First-principles data

Q: What does derived from a calculation of masses (PBEsol's bands fitted to HSE06's, with spin-orbit coupling) give for MgAl3Te4I (P3m1, #156) (carriers: electrons)?
A: The limited electron density-of-states effective mass (HSE06) is 1.69 m_0.

Q: What does derived from a calculation of masses (PBEsol's bands fitted to HSE06's, with spin-orbit coupling) give for ZnGe2Se3 (P3m1)?
A: The limited electron density-of-states effective mass (HSE06) is 1.41 m_0.